First-principles data

| compound | case | theory | remark | minimum Ir–Ir bond length [Å] | length of the longest iridium–iridium bond [Å] | iridium–silicon bond distance to the adsorbate [Å] |
|---|---|---|---|---|---|---|
| bare (111)-oriented iridium surface | surface Ir atom (bonded to 9 Ir, and to Si of the adsorbate; 0.1 Å above the adsorbate-free surface's top heavy atom) beside reacted SiHCl3 (split into Cl2Si (on Ir), H (on Ir) and Cl (on Ir)), coverage = 0.98/nm2 | r²SCAN+rVV10 | other products may be lower | 2.66 | 2.84 | 2.27 |